Computed values

The H_{i}–H_{i} center in MgO (charge -1, spin 1/2, about D2h symmetry) was studied in r²SCAN on HSE06 geometries (remark: this charge is never the stable one), where its net spin on all the H atoms equals 0.66 electrons, its net spin on all the Mg atoms equals 0.07 electrons and its net spin on all the O atoms equals 0.27 electrons.

Within r²SCAN, La3Pt3Bi4 [I-43d] (remark: without dispersion, so weakly bound layers or chains may lie too far apart) is found to have a lattice constant a of 10.230 Å.